First-principles data

Crystal, Space group, Case, Theory, Result
trigonal Ti₆O, P-31c, -, r²SCAN with the coupling to phonons, "γ (r2SCAN, with SOC correction if any) 13.64 mJ/(mol K²)"
orthorhombic Y₅Ge₆, Cmmm, -, r²SCAN, mean atomic volume 22.3 Å^3/atom
hexagonal Sc₂Lu₃Ge₃, P6₃/mcm, -, r²SCAN, formation energy -0.91 eV per atom
trigonal ZnCa₂C₆, P-3m1, spin-orbit: if heavy, linear response in r²SCAN, electron-phonon coupling constant 0.37
rhombohedral InBi₃S₆, R3m, -, HSE06+D3, computed band-gap energy 1.27 eV
monoclinic GeSb₂Te₄, C2/m, (201) slab, r²SCAN+rVV10, surface energy 0.32 J/m2
orthorhombic Pd₅Si₃, Amm2, -, r²SCAN, B_0 158 GPa
weberite Pb₂Sb₂O₇, Ima2, -, HSE, computed E_g (direct) 3.34 eV
orthorhombic Ti₂Tl₂O₇, P2₁2₁2₁, "gap: G0W0, wavelength: 248, period: 100, width: 30, height: 150", "r²SCAN with the gap of G0W0 from r²SCAN, with independent particles", 248 nm refractive index (RI) of the film 2.61; imaginary part of the film's refractive index at 248 nm 1.61
HgZnSi2As4, I-4, "temperature: 300, grain: 50", "Boltzmann equation in PET-MAD, on a structure that the potential relaxed and DFT didn't", "average lattice thermal conductivity at 300 K for a grain size of 50 nm (BTE, machine-learning potential) 2.59 W m-1 K-1"
RbNbO3, P4mm, -, DD-r²SCANH with spin-orbit coupling, computed band-gap energy 4.22 eV
triclinic Zn(OH)₂·H₂O, P1, -, r²SCAN, static dielectric constant 4.9
CaTiTa2V2Co2Ru3Sb6, P3m1, -, GGA-PBEsol, B_0 126 GPa
orthorhombic PbMg₂N, Cmcm, (010) slab, r²SCAN, surface energy 0.38 J/m2
ClF3, Pnma, -, r²SCAN+rVV10, formation energy -0.73 eV per atom
Ga2WN4, R-3, -, r²SCAN, B_0 168 GPa